First-principles data

Li$_{6}$Co$_{3}$I$_{14}$ in P$\bar{1}$ was studied in r2SCAN, where its ΔH$_{f}$ equals -0.77 eV atom⁻¹.
Within r2SCAN, rhodium triphosphide in Im$\bar{3}$ is found to have a ΔH$_{f}$ of -0.67 eV atom⁻¹.
Zn$_{2}$B$_{2}$O$_{5}$ in C2/c was studied in r2SCAN, where its ΔH$_{f}$ equals -2.16 eV atom⁻¹.
Within r2SCAN, RbCoS2 in I-42d is found to have a ΔH$_{f}$ of -0.79 eV atom⁻¹.
Within r2SCAN, LaAu$_{4}$Si$_{2}$ in Cmmm is found to have a ΔH$_{f}$ of -0.53 eV atom⁻¹.
LaHg$_{2}$MoF$_{6}$ in Fm$\bar{3}$m was studied in r2SCAN+U, where its ΔH$_{f}$ equals -2.76 eV atom⁻¹.
K$_{2}$MnCl$_{2}$F$_{4}$ in I4/mmm was studied in r2SCAN+U, where its ΔH$_{f}$ equals -2.49 eV atom⁻¹.
Within HSE06, Hf$_{2}$TiO$_{6}$ in Pca2$_{1}$ (no spin) is found to have a ΔH$_{f}$ of -3.42 eV atom⁻¹.
Ba2Au in Pnma was studied in r2SCAN, where its ΔH$_{f}$ equals -0.52 eV atom⁻¹.
Ta$_{2}$VCo$_{3}$ in P6$_{3}$/mmc was studied in r2SCAN, where its ΔH$_{f}$ equals -0.18 eV atom⁻¹.
V$_{2}$Ni$_{3}$Si in R$\bar{3}$m was studied in r2SCAN, where its ΔH$_{f}$ equals -0.43 eV atom⁻¹.
Within r2SCAN, Hg$_{3}$Te$_{2}$Se in C2 is found to have a ΔH$_{f}$ of -0.19 eV atom⁻¹.